First-principles data

formula & space group & theory & remark & result \\
\hline
Ti-Zr-Cr-Ru compound TiZrCrRu & P4mm & MACE-MPA-0 (machine-learned potential) & - & elastic constant C44 37.10 GPa; Poisson's ratio (Hill average) 0.330; longitudinal speed of sound in a polycrystal 5.306 km/s; transverse speed of sound in a polycrystal 2.675 km/s; elastic Debye temperature 356.1 K \\
sodium silver scandium chloride NaAg₂ScCl₆ & R3̄ & DFT (PBEsol) & - & elastic constant C44 11.63 GPa; highest zone-centre vibration of the computed cell 280.7 cm⁻¹; energy of mixing from Na3ScCl6 and Ag3ScCl6 in the R-3 structure -2.888 meV/atom; Poisson's ratio (Hill average) 0.343; longitudinal speed of sound in a polycrystal 3.526 km/s; transverse speed of sound in a polycrystal 1.723 km/s \\
Sc-Rh-Ir compound ScRhIr₂ & P4/mmm & SevenNet-0 (machine-learned potential) & - & elastic constant C44 65.16 GPa; Poisson's ratio (Hill average) 0.386; longitudinal speed of sound in a polycrystal 4.271 km/s; transverse speed of sound in a polycrystal 1.842 km/s; elastic Debye temperature 249.3 K \\
Al₃PAs₂ & P3m1 & GFN1-xTB (tight binding) & - & elastic constant C44 26.39 GPa; Poisson's ratio (Hill average) 0.303; Vickers hardness (empirical estimate) 4.688 GPa; longitudinal speed of sound in a polycrystal 5.708 km/s; transverse speed of sound in a polycrystal 3.037 km/s; elastic Debye temperature 363.2 K \\
Ge₄PbC₃ & P3m1 & MACE-MPA-0 (machine-learned potential) & - & elastic constant C44 18.66 GPa; Poisson's ratio (Hill average) 0.327; longitudinal speed of sound in a polycrystal 3.812 km/s; transverse speed of sound in a polycrystal 1.934 km/s; elastic Debye temperature 252.3 K \\
scandium palladium arsenide ScPdAs & F4̄3m & vdW-DF-cx & - & elastic constant C44 55.15 GPa; Poisson's ratio (Hill average) 0.341; longitudinal speed of sound in a polycrystal 4.948 km/s; transverse speed of sound in a polycrystal 2.429 km/s; elastic Debye temperature 305.1 K \\
Pt-Ag-Cu compound PtAgCu₂ & P4mm & EAM (force field) & doubtful: it relaxed to a cell whose proportions differ from the given one's by over 8% & elastic constant C44 62.14 GPa; Poisson's ratio (Hill average) 0.355; longitudinal speed of sound in a polycrystal 3.825 km/s; transverse speed of sound in a polycrystal 1.811 km/s; elastic Debye temperature 253.3 K \\
CaTi2Ga4 & I4/mmm & PET-OMAD-S (machine-learned potential) & - & elastic constant C44 45.26 GPa; Poisson's ratio (Hill average) 0.258; longitudinal speed of sound in a polycrystal 4.986 km/s; transverse speed of sound in a polycrystal 2.849 km/s; elastic Debye temperature 364.9 K \\
Mg-Sc-Au compound Mg₂ScAu & F4̄3m & DFT (PBEsol) & - & elastic constant C44 65.79 GPa; Drude plasma energy (mean over directions) 3.127 eV; resistivity times mean free path, ρλ (mean over directions) 21.59 10⁻¹⁶ Ω m²; Poisson's ratio (Hill average) 0.288; longitudinal speed of sound in a polycrystal 4.391 km/s; transverse speed of sound in a polycrystal 2.397 km/s \\
zirconium gallium silicide ZrGa₂Si & P4/mmm & PET-MAD-S 1.6 (machine-learned potential) & - & elastic constant C44 14.80 GPa; Poisson's ratio (Hill average) 0.374; longitudinal speed of sound in a polycrystal 4.308 km/s; transverse speed of sound in a polycrystal 1.931 km/s; elastic Debye temperature 253.4 K \\
BAl₄As₅ & I4̄ & GFN1-xTB (tight binding) & - & elastic constant C44 47.32 GPa; Poisson's ratio (Hill average) 0.303; Vickers hardness (empirical estimate) 5.359 GPa; longitudinal speed of sound in a polycrystal 5.477 km/s; transverse speed of sound in a polycrystal 2.912 km/s; elastic Debye temperature 359.5 K \\
Ag2CuAl & P4mm & PET-MAD-S 1.6 (machine-learned potential) & doubtful: it relaxed to a cell whose proportions differ from the given one's by over 8% & elastic constant C44 61.47 GPa; Poisson's ratio (Hill average) 0.348; longitudinal speed of sound in a polycrystal 4.108 km/s; transverse speed of sound in a polycrystal 1.981 km/s; elastic Debye temperature 268.1 K \\
La₂SbTe & R3̄m & SevenNet-l3i5 (machine-learned potential) & - & elastic constant C44 38.85 GPa; Poisson's ratio (Hill average) 0.318; longitudinal speed of sound in a polycrystal 3.525 km/s; transverse speed of sound in a polycrystal 1.820 km/s; elastic Debye temperature 185.4 K \\
Zr-Zn-Ga compound ZrZn₅Ga & P4/mmm & SevenNet-0 (machine-learned potential) & doubtful: it relaxed to a cell whose proportions differ from the given one's by over 8% & elastic constant C44 17.93 GPa; Poisson's ratio (Hill average) 0.409 \\
In4RhCu & I422 & MACE-MPA-0 (machine-learned potential) & - & elastic constant C44 26.97 GPa; Poisson's ratio (Hill average) 0.319; longitudinal speed of sound in a polycrystal 3.641 km/s; transverse speed of sound in a polycrystal 1.877 km/s; elastic Debye temperature 230.8 K \\
barium iridium platinum oxide Ba₂IrPtO₆ & Fm3̄m & DFT (PBEsol) & not the ground state & elastic constant C44 61.38 GPa; largest spin moment on one atom 0.928 μB; Poisson's ratio (Hill average) 0.380; longitudinal speed of sound in a polycrystal 4.627 km/s; transverse speed of sound in a polycrystal 2.036 km/s; elastic Debye temperature 289.0 K \\
thallium copper sulfide TlCuS & P4/nmm & rVV10 & - & elastic constant C44 6.71 GPa; Poisson's ratio (Hill average) 0.383; longitudinal speed of sound in a polycrystal 2.471 km/s; transverse speed of sound in a polycrystal 1.077 km/s; elastic Debye temperature 130.0 K \\
K4ZnBi2 & R-3m & PET-OMAD-S (machine-learned potential) & - & elastic constant C44 3.35 GPa; highest zone-centre vibration of the computed cell 254.7 cm⁻¹; Poisson's ratio (Hill average) 0.288; longitudinal speed of sound in a polycrystal 2.341 km/s; transverse speed of sound in a polycrystal 1.276 km/s; elastic Debye temperature 120.7 K \\
Cd5SSeTe3 & R3m & MACE-MPA-0 (machine-learned potential) & - & elastic constant C44 10.55 GPa; Poisson's ratio (Hill average) 0.343; longitudinal speed of sound in a polycrystal 3.198 km/s; transverse speed of sound in a polycrystal 1.562 km/s; elastic Debye temperature 162.4 K \\
GaAl2AsBi2 & P3m1 & DFT (PBEsol) & - & elastic constant C44 20.05 GPa; Poisson's ratio (Hill average) 0.284; longitudinal speed of sound in a polycrystal 3.706 km/s; transverse speed of sound in a polycrystal 2.036 km/s; elastic Debye temperature 220.6 K \\
Pt2NiAl & P4/mmm & MACE-MPA-0 (machine-learned potential) & - & elastic constant C44 111.0 GPa; Poisson's ratio (Hill average) 0.313; longitudinal speed of sound in a polycrystal 4.825 km/s; transverse speed of sound in a polycrystal 2.519 km/s; elastic Debye temperature 349.4 K \\
Ga₃Al₃As₂Sb₄ & P3m1 & PET-MAD-S 1.6 (machine-learned potential) & - & elastic constant C44 25.72 GPa; Poisson's ratio (Hill average) 0.259; Vickers hardness (empirical estimate) 4.682 GPa; longitudinal speed of sound in a polycrystal 4.497 km/s; transverse speed of sound in a polycrystal 2.564 km/s; elastic Debye temperature 282.1 K \\
Cd₃HgS₂Te₂ & P3m1 & DFT (PBEsol) & - & elastic constant C44 11.61 GPa; Poisson's ratio (Hill average) 0.367; longitudinal speed of sound in a polycrystal 3.321 km/s; transverse speed of sound in a polycrystal 1.523 km/s; elastic Debye temperature 165.7 K \\
indium telluride In₂Te₅ & I4/m & PET-OMAD-S (machine-learned potential) & - & elastic constant C44 14.63 GPa; Poisson's ratio (Hill average) 0.214; longitudinal speed of sound in a polycrystal 2.648 km/s; transverse speed of sound in a polycrystal 1.598 km/s; elastic Debye temperature 163.8 K \\
Sc3IrGa2Al3 & P-62m & PET-OMat-S (machine-learned potential) & - & elastic constant C44 87.58 GPa; Poisson's ratio (Hill average) 0.222; longitudinal speed of sound in a polycrystal 5.768 km/s; transverse speed of sound in a polycrystal 3.449 km/s; elastic Debye temperature 434.9 K \\
scandium cobalt aluminum silicide Sc₃CoAl₃Si₂ & P6̄2m & MACE-MPA-0 (machine-learned potential) & - & elastic constant C44 97.77 GPa; highest zone-centre vibration of the computed cell 335.5 cm⁻¹; Poisson's ratio (Hill average) 0.223; longitudinal speed of sound in a polycrystal 7.506 km/s; transverse speed of sound in a polycrystal 4.482 km/s; elastic Debye temperature 582.3 K \\
SrTlO₆I & P312 & SevenNet-0+D3(BJ) (machine-learned potential) & - & elastic constant C44 34.42 GPa; Poisson's ratio (Hill average) 0.321; longitudinal speed of sound in a polycrystal 4.472 km/s; transverse speed of sound in a polycrystal 2.296 km/s; elastic Debye temperature 307.7 K \\
lanthanum gold cadmium antimonide LaAuCdSb₂ & P3m1 & vdW-DF3-opt2 & - & elastic constant C44 14.21 GPa; Poisson's ratio (Hill average) 0.322; longitudinal speed of sound in a polycrystal 3.235 km/s; transverse speed of sound in a polycrystal 1.659 km/s; elastic Debye temperature 178.8 K \\
ZrRuFePb & F-43m & DFT (PBEsol) & - & elastic constant C44 88.53 GPa; Poisson's ratio (Hill average) 0.300; longitudinal speed of sound in a polycrystal 5.077 km/s; transverse speed of sound in a polycrystal 2.712 km/s; elastic Debye temperature 356.6 K \\
bismuth chromium aluminum oxide Bi₂CrAlO₆ & R3 & DFT (PBEsol) & - & elastic constant C44 78.00 GPa; largest spin moment on one atom 2.444 μB; Poisson's ratio (Hill average) 0.276; longitudinal speed of sound in a polycrystal 5.287 km/s; transverse speed of sound in a polycrystal 2.939 km/s; elastic Debye temperature 433.9 K \\
Ga2AlNP2 & P3m1 & DFT (PBEsol) & - & elastic constant C44 47.75 GPa; Poisson's ratio (Hill average) 0.289; Vickers hardness (empirical estimate) 7.311 GPa; longitudinal speed of sound in a polycrystal 6.439 km/s; transverse speed of sound in a polycrystal 3.509 km/s; elastic Debye temperature 452.6 K \\
InAl₂NAs₂ & P3m1 & PET-OMat-S (machine-learned potential) & - & elastic constant C44 31.77 GPa; Poisson's ratio (Hill average) 0.279; Vickers hardness (empirical estimate) 5.882 GPa; longitudinal speed of sound in a polycrystal 5.351 km/s; transverse speed of sound in a polycrystal 2.963 km/s; elastic Debye temperature 357.6 K \\